With transition-state theory on HSE06-D3(BJ)//r2SCAN+rVV10, we obtain for the etch step (*O)3Si(OSi(CH3)3) + HCl(g) → (*O)2SiCl(OSi(CH3)3) + *OH (HCl breaking the Si-O back bond) on amorphous SiO₂ bearing 2.1 trimethylsiloxy groups and 2.1 OH groups per nm² (Si site, reactant r(Si-O) = 1.59, 1.61, 1.65, 1.65 Å, rupture of the 1.65 Å bond, A_cell = 1.45 nm²) (remark: r2SCAN+rVV10 missed its lab check on barriers; one patch of a glass that a learned potential made; one site of one small amorphous model) a log10 of the reaction rate per free site in s⁻¹ from the gas phase at 1 Torr and 25 °C of -20.3, a log10 of the reaction rate per free site in s⁻¹ from the gas phase at 1 Torr and 250 °C of -10.5, a log10 of the reaction rate per free site in s⁻¹ from the gas phase at 1 Torr and 600 °C of -5.3, a log10 of the rate constant in s⁻¹ for reaction from the adsorbed state at 25 °C of -16.1, a log10 of the rate constant in s⁻¹ for reaction from the adsorbed state at 250 °C of -4.0 and a log10 of the rate constant in s⁻¹ for reaction from the adsorbed state at 600 °C of 2.4.

Calculations on a Ga atom (bonded to 4 O; 3.94 Å from the defect) at interstitial H (charge -1; as H on metal; nearest metals Zn at 1.7 Å, Ga at 1.9 Å, In at 3.0 Å, In at 3.3 Å and Zn at 3.4 Å) in amorphous InGaZnO₄ with LAK on r2SCAN geometries (remark: such values missed their lab check; a learned potential made the glass; usually not the lowest form at this charge; the sign means little, as η is near 1) yield a C_Q (e²qQ/h) of ⁷¹Ga of -14.4 MHz.

With r2SCAN+rVV10, we obtain for a surface Ru atom (bonded to 9 Ru, and to O of the adsorbate; level with the adsorbate-free surface's top heavy atom) beside intact adsorbed tBuCOOH on bare (0001)-oriented ruthenium surface (coverage 0.99 × 10¹⁴ cm⁻²) a shortest Ru–Ru bond length of 2.60 Å, a maximum bond distance r_max(Ru–Ru) of 2.73 Å and a ruthenium–oxygen bond distance to the adsorbate of 2.13 Å.

Calculations on Rh in place of one Mo atom 3.1 Å below the Si-terminated tetragonal MoSi2(112) surface with rev-vdW-DF2 (remark: this method missed its lab check on pure metals) yield a substitution energy of Rh for Mo relative to bulk Rh and bulk Mo of 0.19 eV and an E_seg (vs. equivalent site 5.0 Å deep, negative when this site is preferred) of -0.27 eV.

With r2SCAN+rVV10, we obtain for CoCp2 adsorbed on TiN(111), with a full layer of O in the places of the next N, and H on one O in three (coverage 1.08 per nm², intact) (remark: not checked against measurements; an idealized termination) an adsorption energy, defined as E(adsorbate/surface) − E(surface) − E(free adsorbate) of -0.92 eV.

With ωB97M-V//ωB97X-D3(BJ), we obtain for the gas-phase dissociative electron attachment e⁻ + GaMe2(Me-amd) → GaMe2⁻ + Me-amd (Me-amd: N,N'-dimethylacetamidinato) (remark: not checked against measurements) a minimum energy thermochemically required for the reaction at 0 K of 3.17 eV.

With r2SCAN on r2SCAN+rVV10 geometries, we obtain for a surface O atom (bonded to H and 2 Hf; donating an H bond to O; 0.9 Å below the surface's top heavy atom; one of 4 alike) of aminated monoclinic HfO2(001), with 3.8 bridging NH2 and 3.8 bridging OH per nm² (remark: the surface is metastable, as it has a lower form) an initial-state Bader charge of O (no core hole) of -1.36 e and a net Bader charge of the core-ionized oxygen atom, core-hole charge included of -0.83 e.

With r2SCAN on r2SCAN+rVV10 geometries, we obtain for a surface Si atom (bonded to 3 Si, and to C of the adsorbate; 1.9 Å below the adsorbate-free surface's top heavy atom) beside reacted InMe3 (split into C2H6ClIn (with Cl from the slab, with no bond to the surface) and CH3 (on Si)) on Si(100)-(2×1), with one Cl on each dimer atom (coverage 0.85 per nm²) (remark: other products may be lower) an initial-state Bader charge of Si (no core hole) of 0.93 e and a net Bader charge of the core-ionized silicon atom, core-hole charge included of -0.65 e.

Calculations on initially clean Ge(100)-p(2×2) with buckled dimers after adsorption of 0.8 HBr molecules per nm² (cell area 1.28 nm²) with HSE06//r2SCAN+rVV10 (remark: r2SCAN+rVV10 missed its lab check on level shifts) yield a change in the vacuum level from the unmodified surface, with potentials aligned deep in the slab of 0.27 eV.

With GGA-PBEsol, we obtain for bcc Mo symmetric tilt Σ9 (114)/[11̄0] GB with H solute (area per solute atom of 0.84 nm²) (remark: only its sign in r2SCAN was checked against measurements) a Rice-Wang change in work of separation per solute atom, solute at its most stable site on either fracture surface (negative if embrittling) of -0.39 eV.

Calculations on CH₃NH* → CH₂NH* + H* on the Sc/Si-terminated ScSi(010) surface (lattice constants c < a < b) with rev-vdW-DF2 (remark: this method missed its lab check) yield an ETS − EIS, with the adsorbed reactant as initial state of 1.25 eV.

Calculations on the reaction Ti(C6H6)2* → Ti(cyclo[CCHCHCHCHCH])(C6H6)* + H* on Si-terminated TiSi(210) (axes b < c < a) with RPBE//rev-vdW-DF2 (remark: this method puts whole depositions too far uphill) yield an energy change of the surface reaction, each species adsorbed on its own of 0.49 eV.